| compound | symmetry | system | theory | remark | result |
|---|---|---|---|---|---|
| monoclinic Al2InNAs2 | No. 8 | using the InAl2NSb2 cell parameters | SevenNet-0 (machine-learned potential) | - | lowest optical phonon at the zone centre (negative if imaginary) 35.75 cm⁻¹ |
| trigonal Hg6S5Te | No. 156 | - | PET-OMat-S (machine-learned potential) | without LO-TO splitting | highest zone-center phonon 267 cm-1 |